Computed values

Q: What does DFT-r2SCAN give for an O atom (bonded to 2 In and 1 Ga; to 3 In and 1 Ga without the defect; 3.88 Å from the defect) at an O vacancy (charge +2; the missing O was bonded to 2 In and 1 Ga; nearest metals In at 2.3 Å, Ga at 2.4 Å, In at 2.4 Å, In at 2.7 Å and Ga at 3.5 Å) in amorphous 2:1:1 indium-gallium-zinc oxide (remark: not checked against measurements; a learned potential made the glass; includes a lasting rearrangement of the glass; without the cell's charged background, about 0.2 eV higher per unit of positive charge; with the core hole its sign may differ)?
A: The initial-state chemical shift of the O 1s binding energy from its mean in the defect-free film is 0.04 eV and the initial-state oxygen 1s core-electron binding energy minus that of the same atom without the defect is 0.24 eV.

Task: estimate the ωB97M-V//r²SCAN+rVV10 result for the reaction O-Hf(C5H5)(NMe2)2* + iPrOH → O-Hf(C5H5)(NMe2)(OiPr)* + HNMe2 (co-reactant's ligand exchange; following O-H* + HfCp(NMe2)3 → O-Hf(C5H5)(NMe2)2* + HNMe2; the grafted Hf is bonded to one O of the surface) on α-cristobalite SiO2(101) with 4.9 single Si-OH groups per nm² (A = 1.63 nm² per surface cell) (remark: r2SCAN+rVV10 missed its lab check on barriers; a higher saddle may lie on the way; a lower path may exist; other bonds change too).
Answer: Ea,rev (from adsorbed products) 1.28 eV

Q: What does binary-encounter-Bethe (BEB) theory on Hartree-Fock orbitals with an ωB97M-V threshold give for gaseous IrCp(chd) (name: (1,3-cyclohexadiene)(cyclopentadienyl)iridium) (remark: not checked against measurements; Hartree-Fock's electronic state may differ from DFT's)?
A: The total electron ionization (EI) cross-section maximum is 31.0 Å² and the electron ionization (EI) cross-section peak energy is 74 eV.

Q: What does DFT-HSE06 give for a complex of a N atom occupying an O lattice site and H in an interstitial position (N_O–H_i) in B1 MgO (minimum-energy configuration at every charge state) (remark: the pair may not be bound; not checked against measurements)?
A: The lowest principal value of the elastic dipole tensor for q = -2, EF = E_VBM (positive = expansive) is 16.5 eV, the second-largest principal value of the elastic dipole tensor Pij at q = -2 with the Fermi level at the valence band edge (positive sign for expansion) is 18.7 eV and the P1 in the -2 charge state for EF = Ev (elastic dipole principal values ordered P1 ≥ P2 ≥ P3, positive for dilatation of the crystal) is 19.8 eV.

Task: estimate the ωB97M-V//ωB97X-D3(BJ) result for the gas-phase dissociative electron attachment e⁻ + benzotriazole → C6H4N3⁻ (SMILES c1ccc2c(c1)[N]N=N2) + H (remark: not checked against measurements).
Answer: thermochemical threshold at 0 K 0.98 eV

Q: What does DFT (LDA) give for rutile TiO2 with 1 Al for Ti and 1 interstitial H in 8 formula units (lowest arrangement found, (110) film clamped to the lattice of RuO2, space group P1, the ideal rutile cell's axes a ≤ b, single domain at 0 K and fixed strain) (remark: the same calculation in r2SCAN+rVV10 missed its lab check; the cell is polar, so this may be a frozen ferroelectric's response; undoped rutile TiO2 comes out much too soft)?
A: The secant permittivity along the film normal between ±1 MV/cm is 134, the polarisation response to a 1 MV/cm field normal to the film, in the less polarisable sense is 9.05 μC/cm² and the out-of-plane energy storage density at 1 MV/cm (stiffer polarity) is 4.33 J/cm³.

Q: What does DFT-HSE06 give for a complex of a substitutional Au atom and H in an interstitial position (Au_Si–H_i) in diamond cubic Si [Fd-3m] (charge -1, spin 1/2, about C1 symmetry, nucleus: Si with 4 Si at 2.36 to 2.37 Å, 3.81 Å from the atom with the most spin) (remark: the isotropic part lacks core polarization)?
A: The isotropic part of the ²⁹Si hyperfine tensor is -26.7 MHz and the axial spin-dipolar term b of the ²⁹Si A-tensor (A∥ = a_iso + 2b) is -4.52 MHz.

Task: estimate the HISS result for a hole-induced peroxide defect in amorphous InGaZnO4 (self-trapped holes, net charge +2) (on atoms within a few Å of an O site at the top of the valence band, originally bonded to Zn at 1.95 Å, Ga at 1.95 Å, Zn at 2.00 Å, In at 2.17 Å, Fermi level at the conduction band minimum, against the perfect film) (remark: a learned potential made the glass; not checked against measurements, and a related check on crystals missed; one site in one model).
Answer: formation energy at charge +2 4.65 eV

Q: What does r²SCAN+rVV10 give for a freestanding (011)-oriented Hf0.5Zr0.5O2 thin film 8 cation layers thick, cut from the ferroelectric orthorhombic Pca2_1 phase (polar axis c, Hf and Zr in alternate planes, with 1 × (O replaced by N on the positive face and O replaced by F on the negative face) per 37 Å² cell) (remark: not checked against measurements)?
A: The ⟨d_bond⟩ in cation layer 1 from the P+ face is 2.082 Å, the ⟨d_bond⟩ in cation layer 2 from the P+ face is 2.158 Å, the ⟨d_bond⟩ in cation layer 3 from the P+ face is 2.147 Å, the ⟨d_bond⟩ in cation layer 4 from the P+ face is 2.138 Å, the ⟨d_bond⟩ in cation layer 5 from the P+ face is 2.138 Å and the ⟨d_bond⟩ in cation layer 6 from the P+ face is 2.137 Å.

Q: What does DFT-r2SCAN give for interstitial H near the interface of HfO2/SiO2 on Si0.75Ge0.25(001) strained to Si (1.0 Å into the Si0.75Ge0.25 from interface 1, the upper (001) face of Si0.75Ge0.25 against SiO2, bonded to 2 Si at charge +1, bonded to 1 Si at charge -1, Fermi level at the VBM of Si0.75Ge0.25, against H2 molecules) (remark: one site in one model; probably a metastable form; its depth differs with its charge; not checked against measurements)?
A: The formation energy of the defect with charge q = -1 is 1.45 eV.

Task: estimate the ωB97X-D3(BJ) result for gaseous SnF(OH) (name: fluoro(hydroxo)tin).
Answer: zero-point vibrational energy (ZPVE) 0.401 eV

Task: estimate the r²SCAN+rVV10 result for a 4-atom Mo cluster on bare C54-TiSi2(001) (remark: the thin slab distorts; the surface is metastable, as it has a lower form; this method missed its lab check; reactions weren't searched for, so a lower one may exist).
Answer: energy of the surface-bond-breaking configuration relative to the lowest-energy intact configuration -1.34 eV